Computed values

Crystal; Space group; Case; Functional; Remark; Result
hydroxylated α-cristobalite SiO₂(101) (single silanols, 4.9 OH/nm²); -; "O atom (in C2H6InO3; bonded to C, O and In) of the adsorbed product of the step O-InMe2* + O3 → O-InMe(OOOMe)* (earlier: InMe3 binds at O-H and loses Me as CH4), coverage 0.61 per nm²"; r2SCAN+rVV10; the product may have lower forms; "d_O-C 1.43 Å; O–O bond length 1.47 Å; d_O-In 2.48 Å; height above the topmost non-hydrogen atom of the adsorbate-free surface 2.7 Å"
4H-silicon carbide; P6₃mc, #186; magnesium-oxygen pair (Mg_Si–Oᵢ), 4H polytype, charge -2, C1 symmetry; PBEsol at r2SCAN's lattice; -; bond length r(O–C) in the defect centre 1.406 Å